| Crystal | Symmetry | System | Functional | Remark | Isotropic component of the phosphorus-31 hyperfine tensor [MHz] | Axial hyperfine parameter b of phosphorus-31 (with A∥ = a + 2b) [MHz] |
|---|---|---|---|---|---|---|
| zinc-blende GaP | F-43m | Li on Ga's site, charge -1, spin 1/2, about C3v symmetry, nucleus: P with 3 Ga at 2.34 Å and 1 Li at 2.54 Å, with the most spin | HSE06 | the isotropic part lacks core polarization | 142 | 166 |
| InP | - | silicon substitutional on phosphorus (Si_P), charge 0, spin 1/2, about Cs symmetry, nucleus: P with 4 In at 2.56 to 2.59 Å, 4.14 Å from the atom with the most spin, mean of 2 alike | HSE06 | sensitive to the k-mesh; the isotropic part lacks core polarization | 24.5 | 22.0 |